Computed values

r2SCAN meta-GGA predicts that Ti₄Cu₃NaO₁₂ (space group P1̄, No. 2) has a formation enthalpy of -2.31 eV/atom. HSE06 hybrid DFT gives Bi₂PbO₄ (space group Cmcm, No. 63) a HSE06 band gap of the free-standing monolayer of 2.20 eV.